When CdMgO2 (space group Pmmn, no. 59) is calculated with HSEsol, the calculated direct band gap is 3.114 eV. We ran DFT-LDA on a 2D sheet of Ga2TeS and found that its conduction band minimum below the vacuum level is 4.56 eV. We ran SevenNet-0 (machine-learned potential) on C_B in Cr23C6-type Fe23B6 (1 out of 6) and found that its energy of substitution is 0.89 eV. We ran DFT (r2SCAN) on Hf_Ti (next to 4 Co, 1 Ir and 9 Ti) in CoIrTi4 (space group P4/mmm, no. 123) (1 out of 16) and found that its DOS near EF (about ±0.4 eV) is 0.700 states/eV per atom, its electron spin polarization in an energy window around EF is 3.45 %, its M_tot per cell is 2.356 Bohr magnetons and its maximum local spin moment is 1.240 Bohr magnetons. We ran r2SCAN+D3(BJ)-ATM on V_P⁰ in AuSrP (space group I-4m2, no. 119) (vs. pure elements, 30 atoms/cell) (remark: doubtful: it includes the strain energy of another functional's geometry) and found that its E_form is 1.79 eV. When a Ga3NiY3Si2(10-10) slab (space group P-62m, no. 189) (5.9 Å thick layer) is calculated with DFT (r2SCAN), the DOS near EF (about ±0.2 eV) is 0.298 states/eV per atom. We ran HLE17 on Sn8Te5S3 (space group Cm, no. 8) and found that its calculated bandgap energy is 1.01 eV. We ran MACE-MPA-0 (machine-learned potential) on an AlIrRuTi(110) slab (space group F-43m, no. 216) (8.5 Å thick layer) and found that its surface energy γ is 2.38 J/m^2. When a neutral Si vacancy in Cu3Si (space group C2/m) (32-atom cell, Cu-rich) is calculated with DFT (PBEsol), the E_form is 0.69 eV. When a ZnPd4Sc2Y(11-20) slab (space group R-3m, no. 166) (4.6 Å thick layer) is calculated with DFT (PBEsol), the surface energy γ is 1.22 J/m^2. When a (100)-oriented film of Cu7Ag (around 7 Å in thickness) is calculated with N12-SX (remark: doubtful), the vacuum work function is 4.10 eV. We ran DFT (PBEsol) on AgCuO2 (space group I4_122, no. 98) and found that its heat of formation is -0.36 eV per atom.